First-principles data

H/Si(100)-(2×1) (1 H per dimer atom) + HCl (3.4 nm⁻²), recoil ejection of Cl from the surface, outward normal impulse on an outermost chlorine atom bound to 1 surface silicon atom, recoil energy 4.685 eV, one trajectory in a 1.18 nm² simulation cell at 0 K; r2SCAN molecular dynamics; strongest attractive force pulling the chlorine atom back towards the surface 2.78 eV/Å; chlorine height increase Δh at peak force 1.98 Å; emission angle θ with respect to the surface normal as the Cl3Si comes clear 37 deg; translational kinetic energy of Cl3Si parallel to the surface at the moment of escape 0.10 eV; ro-vibrational KE of Cl3Si upon detachment from the surface 0.58 eV; substrate kinetic energy as Cl3Si escapes from the surface 0.35 eV